compound; space group; case; theory; remark; result; experimental value
TaWC2; Pmm2; -; DFT-PBE; -; average volume per atom 11.1 Å^3/atom; -
alpha-quartz SiO2; P3121; (10-10) surface, 5.7 Å film; DFT (r2SCAN); -; EA 4.81 eV; SiO2 (amorphous): electron affinity 0.9 eV (298 K)
AlBN2; #160; (11-20) surface, 5.7 Å slab; DFT (LDA); -; EA 2.94 eV; -
Y2In2Sc4AlGa3N12; C2; -; DFT-PBEsol; doubtful: it includes the strain energy of another functional's geometry; energy of mixing ΔE_mix (reference states: YInSc2Al2N6 and YInSc2Ga2N6, both in space group C2) -1.829 meV atom⁻¹; -
CeO2; I4/mmm; N substituting for O, under +1.6% of biaxial strain in the (001) plane, 1 in 16; hybrid DFT (HSE06); -; "theoretical gap between the highest occupied and lowest unoccupied levels 1.903 eV; net spin magnetic moment per cell 1 μ_B; highest spin moment of any atom 0.541 μ_B"; -
Re7B3; #186; tungsten atom occupying a rhenium lattice site (site 3 of 3), with 3.57% tungsten; DFT-PBEsol; -; density of states within about 0.4 eV of the Fermi energy 0.505 states/eV per atom; -
C16 Zr2Ni; -; neutral hydrogen interstitial defect, supercell of 24 atoms, under nickel-rich conditions; DFT (r2SCAN); doubtful: it includes the strain energy of another functional's geometry; E_f -0.75 eV; -
TiMoC2; #166; neutral carbon vacancy, vs. pure elements, 28 atoms/cell; RPBE; doubtful: it includes the strain energy of another functional's geometry; E_f -0.34 eV; -
In4Ga2TeSe5; #8; -; PBE+D4; doubtful: it includes the strain energy of another functional's geometry; E_f -0.43 eV atom⁻¹; -
ordered Ge0.2Si0.8; #5; neutral germanium vacancy, supercell of 30 atoms, under germanium-rich conditions; DFT (r2SCAN); doubtful: it includes the strain energy of another functional's geometry; E_f 4.18 eV; -
ZrAs2; #62; (001) surface, 4.5 Å slab; DFT-PBEsol; doubtful; density of states within about 0.2 eV of the Fermi energy 0.135 states/eV per atom; -
HfTiGe2; Amm2; (010) surface, 5.7 Å film; DFT (LDA); -; work function Φ 4.31 eV; -
willemite-II Si3N4; I-43d; neutral Si vacancy, 28-atom cell; hybrid DFT (HSE06); -; "theoretical maximum gap around the Fermi energy 3.151 eV; theoretical gap between the highest occupied and lowest unoccupied levels 1.404 eV; net spin magnetic moment per cell 4 μ_B; highest spin moment of any atom 0.521 μ_B"; undoped Si3N4 (amorphous): band gap 5.0 eV (298 K)
Sc2AlInN4; #25; -; DFT (LDA); doubtful: the cell and its end members may not have kept one structure; energy of mixing ΔE_mix (reference states: ScInN2 and ScAlN2, both in space group Pmmn) 64.88 meV atom⁻¹; -
ZrGeO4; #125; bismuth atom occupying a germanium lattice site, 1 of 4 replaced; PET-OMat-S (machine-learned potential); -; substitution energy 3.35 eV; -
ZrTa2WC4; #65; niobium atom occupying a tungsten lattice site, 1 of 4 replaced; DFT-PBE; -; density of states within about 0.4 eV of the Fermi energy 0.320 states/eV per atom; -